We ran r2SCAN+U on GdTiTaO6 (P312, no. 149) and found that its modulus of rigidity is 74 GPa and its E-modulus is 193 GPa.
We ran r2SCAN+rVV10 on Sr3Ge2P4 (P2_1/c, no. 14) and found that its lattice thermal conductivity along the a axis at 300 K from the Boltzmann transport equation with r2SCAN is 4.39 W m-1 K-1, its lattice thermal conductivity along the b axis at 300 K (BTE, r2SCAN) is 4.02 W m-1 K-1, its c-axis κ_lat at 300 K from first-principles Boltzmann transport (r²SCAN) is 5.17 W m-1 K-1, its phonon mean free path at 50% cumulative lattice thermal conductivity at 300 K (BTE, r2SCAN) is 67.0 nm, its r2SCAN-BTE orientationally averaged lattice thermal conductivity at 300 K in the isotopically pure limit is 4.56 W m-1 K-1 and its four-phonon scattering fraction for heat-carrying modes at 300 K from the Boltzmann transport equation with r2SCAN is 4.1 %.